With PBEsol, we obtain for SnCa8GeP2 [I4/mmm] a bulk modulus of 41 GPa.
With WC, we obtain for PbCdN2 [I-42d] a bulk modulus of 106 GPa.
With rVV10, we obtain for PtSnS3Te [P3m1] a bulk modulus of 44 GPa.
With HSE06, we obtain for ZnLiY4 [P4/mmm] a bulk modulus of 42 GPa.